Computed values

1. bare silicon (001) surface with a 2×1 reconstruction, band of the wag of NH2 bonded to Si (one mode per cell) at the reacting site after the step NH3(g) → NH2* + H* (at the two atoms of one dimer (bare Si and bare Si)), 2.4 nm² surface cell: r2SCAN+rVV10 (remark: the product may have lower forms) share of the assigned vibration in the band 68 %
2. hydroxylated α-cristobalite SiO2(101) (single silanols, 4.9 OH/nm²), band of the bend of OH bonded to Si (mixed with the motion of the slab's own bonds; Si-O stretch of OH bonded to Si; the 3rd highest in wavenumber of 3 such; one mode per cell) at the reacting site after the step Mo(CO)6 → Mo(CO)5* + CO, 1.6 nm² surface cell: r2SCAN+rVV10 (remark: the product may have lower forms; less sure, as it couples to atoms that were held) share of the assigned vibration in the band 59 %
3. NH2/NH-terminated β-Si3N4(0001) (6.0 NH2 nm⁻², 6.0 NH nm⁻²), band of the antisymmetric Mo-F stretch of F bonded to Mo (mixed with the torsion of NH2 bonded to Si; the lower in wavenumber of 2 such; one mode per cell) at the reacting site after the step N-MoF5* + NH3 → N-MoF4(NH2)* + HF (earlier: MoF6 binds at N-H and loses F as HF; one surface proton had also moved), 1.5 nm² surface cell: r2SCAN+rVV10 (remark: the product may have lower forms; less sure, as it couples to atoms that were held) share of the assigned vibration in the band 51 %